DFT results

| Crystal | Case | Theory | Remark | Result |
|---|---|---|---|---|
| Ge(111), with one H on each top Ge atom | etch step (*Ge)3GeH + NF2(g) → (*Ge)3Ge• + NHF2(g) (NF2• taking H), 1.25 nm² cell | RPBE//r²SCAN+rVV10 | r2SCAN+rVV10 missed its lab check on barriers; semilocal DFT tends to lower or remove radicals' barriers | activation energy from the adsorbed state 0.27 eV; barrier height relative to the separated reactants 0.34 eV; Ea,rev (from adsorbed products) 0.47 eV; max(E_later − E_earlier) over all pairs of states on the reaction pathway, desorption included 0.34 eV |
| adsorbate-free α-quartz SiO2(0001) terminated by siloxane bridges | etch step (*O)2SiF2 + HCl(g) → (*O)SiClF2 + *OH (HCl breaking the Si-O back bond; once the site has reacted with 2 HF), computational cell spanning 1.44 nm² in the surface plane | HSE06-D3(BJ)//r²SCAN+rVV10 with a ωB97M-V cluster correction | r2SCAN+rVV10 missed its lab check on barriers | activation energy from the adsorbed state 1.39 eV; barrier height relative to the separated reactants 1.15 eV; reverse barrier 0.89 eV; overall reaction barrier, taken as the greatest climb from any state to one after it 1.39 eV |
| amorphous Si3N4 surface terminated with 4.3 NH2 and 4.3 NH per nm² | etch step (*N)2(*NH)SiF + HF(g) + HF(g) → (*N)2SiF2 + *NH2 + HF(g) (HF breaking the Si-N back bond (to *NH), with a second HF as the proton's relay), Si site with initial bond lengths Si-F 1.61 Å and Si-N 1.70, 1.78, 1.82 Å, breaking the 1.70 Å bond, 1.16 nm² cell | RPBE//r²SCAN+rVV10 | r2SCAN+rVV10 missed its lab check on barriers; a higher saddle may lie on the way; a proton is already shared or passed in the adsorbed state; its edge-sharing tetrahedra may be unusually reactive; one patch of a glass that a learned potential made; one site of one small amorphous model; the path runs on past a lower adduct; the saddle covers only a later part of the step; the surface is metastable, as it has a lower form | activation energy from the adsorbed state 2.52 eV; max(E_later − E_earlier) over all pairs of states on the reaction pathway, desorption included 2.77 eV |
| H-terminated Si(110) (one H per surface Si atom) | etch step H2O2(g) → H2O (near the surface, with no covalent bond to it) + O (on the site's own Si and its neighbour Si), with the surface's Si-Si (the named bond) parted (the first reaction of H2O2 near the Si-Si chain bond of (*Si)(*SiH)2SiH), computational cell spanning 1.25 nm² in the surface plane | HSE06-D3(BJ)//r²SCAN+rVV10 | r2SCAN+rVV10 missed its lab check on barriers; another bond may react more easily | activation energy from the adsorbed state 1.22 eV; barrier height relative to the separated reactants 1.07 eV; reverse barrier 5.75 eV; overall reaction barrier, taken as the greatest climb from any state to one after it 1.22 eV |
| hydroxylated α-Al2O3(0001), with 15.3 bridging OH per nm² | reaction O-H* + SiMe(OMe)3 → O-SiMe(OMe)2* + MeOH (first ligand exchange), 1.37 nm² cell | r²SCAN+rVV10 | this method missed its lab check on barriers; the saddle may be that of another motion | activation energy from the adsorbed state 0.90 eV; ETS relative to the separated reactants 0.03 eV; activation barrier for the reverse reaction, starting from the adsorbed products 1.08 eV; overall barrier Eb (biggest climb from any state to a downstream state, up to and including desorption) 0.90 eV |
| fluorinated m-ZrO2(-111) with F density 18.0 nm⁻² | etch step *ZrF4 + HCl(g) → *ZrF4-Cl + H (on 1 O), where Cl is shared with Zr (HCl splitting its H-Cl bond), r(Zr–O) 1.97, 1.99 and 2.24 Å, r(Zr–F) 2.02, 2.07, 2.16 and 2.36 Å in the initial state, 1.33 nm² cell | RPBE//r²SCAN+rVV10 | not checked against measurements; a lower path may exist; the saddle may be that of another motion; the surface is metastable, as it has a lower form | activation energy from the adsorbed state 2.03 eV; barrier height relative to the separated reactants 2.25 eV; overall reaction barrier, taken as the greatest climb from any state to one after it 2.26 eV |